r2SCAN+U run on Cs1 F9 Ti3 in C2/m finished: magnetisation = 0.23 T, spin polarisation at Fermi level = 100 %
r2SCAN+U shifted to the HSE06 gap run on Co1 Fe1 La1 O6 Sr1 in Cm finished: refractive index at 589 nm (at 26° from c) = 2.46, refractive index at 589 nm (along b) = 2.68, refractive index at 589 nm (at 61° from a) = 2.58
r2SCAN+U run on Fe1 O3 Sc1 in P6₃cm finished: nearest neighbours (Fe–O) = 1.94 Å, nearest neighbours (Sc–O) = 2.14 Å
r²SCAN run on YRuIr in Imma finished: magnetisation = 0.069 T, spin polarisation at Fermi level = -6 %
r²SCAN run on Cs2Zr(AsO4)2 in P-3 finished: electrons per atom (filled shells, Cs 5p) = 6.0, band centre from the valence band top (filled shells, Cs 5p) = -6.00 eV, electrons per atom (filled shells, Zr 4d) = 1.7, band centre from the valence band top (filled shells, Zr 4d) = -3.13 eV, electrons per atom (filled shells, As 4s) = 0.5, band centre from the valence band top (filled shells, As 4s) = -7.88 eV
r²SCAN run on Ti2S3 in P21/m finished: sunlight absorbed by an opaque piece = 59 %, daylight through a 10 nm film = 49 %, width of hyperbolic range = 0.00 eV, mean interband ε2 from 800 to 2500 nm = 27
r2SCAN+rVV10 run on Br3 Rh1 in C2/m finished: shear modulus = 13.8 GPa, Young's modulus = 35.0 GPa, Poisson ratio = 0.27, density = 5.50 g/cm³, hydrostatic bulk modulus = 22.5 GPa, universal anisotropy index = 2.4 [experimental value: density 5.56 g/cm³ (monoclinic)]
r2SCAN+U run on Mn2FeO5 in Cmcm finished: bulk modulus = 167 GPa